* gaseous PtCl2(PMe3)⁻, doublet, anion of: dichloro(trimethylphosphine)platinum: ωB97X-D3(BJ) charge on the Pt atom from Hirshfeld population analysis (HPA) -0.03 e, least positive Hirshfeld partial charge among the chlorine atoms -0.50 e, maximum Hirshfeld partial charge among the Cl atoms -0.46 e, Hirshfeld partial charge on PMe3 -0.01 e, Hirshfeld N_α − N_β for the Pt atom 0.70, minimum Hirshfeld spin population on any Cl atom 0.05